Computed values

r2SCAN+rVV10 predicts that tetragonal SiS2 has a magnetic moment of 0.00 μB/atom.
r²SCAN gives trigonal Mo2C (P-31m, trigonal) a 300 K resistivity of 8-nm-wide square nanowires from r2SCAN, corrected for spin-orbit interaction where applicable of 58.9 uOhm cm, an electron transport relaxation time τtr at 300 K (Drude model, r2SCAN, incl. any SOC correction) of 4.6 fs, a phonon-limited resistivity at 77 K from the Ziman formula (r2SCAN, including any spin-orbit correction) of 6.62 uOhm cm, a Drude plasma energy at the r2SCAN level, with any correction for the spin-orbit interaction of 4.69 eV, a r2SCAN phonon-limited temperature coefficient of resistivity α at 300 K with any correction for spin-orbit coupling of 0.391 % per K and a resistivity anisotropy ρ_max/ρ_min (r2SCAN, with any spin-orbit correction) of 1.03.
HSE predicts that orthorhombic NbVO5 (Pnma, orthorhombic) has a calculated minimum direct energy gap of 3.31 eV and a calculated SOC-corrected band gap of 3.27 eV.
Boltzmann equation in r2SCAN predicts that SrZn2O3 (Immm) has a r2SCAN coherence fraction κC/(κP + κC) at 300 K of 9.79 %, a max-to-min anisotropy ratio of the phonon thermal conductivity at 300 K from r²SCAN BTE calculations of 1.21, a r2SCAN BTE phonon thermal conductivity κph in the direction of poorest heat conduction at 300 K of 4.09 W m⁻¹ K⁻¹, a mean fractional phonon linewidth ⟨Γ/ω⟩ at T = 300 K from r²SCAN of 5.0 % and an average κL at 300 K (BTE, r2SCAN) of 4.52 W m⁻¹ K⁻¹.
r²SCAN gives MoSi2-type FeAl2 (I4/mmm) a shear elastic modulus of 120 GPa and a tensile modulus of 274 GPa.
HSE gives tetragonal Tl2Ba3O6 (I4/mmm, tetragonal) a calculated minimum direct energy gap of 1.41 eV.
HSE gives trigonal Au2InGaO4 (P-3m1, trigonal) a calculated minimum direct energy gap of 2.75 eV, a calculated density of 9.98 g/cm^3 and an energy relative to competing phases of 82 meV per atom.
G₀W₀@r2SCAN gives BaAlGe (P-6m2) a reduction in band dispersion at EF by G₀W₀ corrections to r²SCAN of 1 %, a G0W0 occupied bandwidth (r2SCAN starting point) of 0.75 eV and a Fermi-level renormalisation factor Z from single-shot GW on r²SCAN of 0.684.
Boltzmann equation in r2SCAN gives monoclinic KLiZnO2 (C2/m, monoclinic) an off-diagonal share of the lattice thermal conductivity at 300 K from r2SCAN Boltzmann transport of 7.02 %, a max-to-min anisotropy ratio of the phonon thermal conductivity at 300 K from r²SCAN BTE calculations of 2.68, a lattice thermal conductivity along the least conductive direction at 300 K (r2SCAN) of 2.33 W m⁻¹ K⁻¹, a mean relative spectral width of the phonon modes at 300 K from Boltzmann transport theory at the r²SCAN level of 2.89 % and an average κL at 300 K (BTE, r2SCAN) of 3.97 W m⁻¹ K⁻¹.
anisotropic Eliashberg theory in PBEsol predicts that monoclinic AsTe2Se6 (C2/m, monoclinic) has a superconducting critical temperature Tc (anisotropic Migdal–Eliashberg) of 1.3 K.
r²SCAN gives orthorhombic CaNiSn3 (021) (Cmmm, orthorhombic) (non-spin-polarized) a work function Φ of 3.82 eV.
r²SCAN predicts that tetragonal Zn4BeS5 (118) (I-4m2, tetragonal) has a surface energy γ of 0.70 J m⁻².